[PBEsol] monoclinic Ti₃GaC (C2/m): formation energy = -0.66 eV/atom